formula	symmetry	case	functional	peak directionally averaged thermoelectric power factor for electrons, predicted by a model fit to full matrix elements [μW/(cm K²)]
palladium diphosphide	C2/c	carriers: electrons	a model fitted to full electron-phonon transport (PBEsol, on bands fitted to HSE06's, with spin-orbit coupling)	57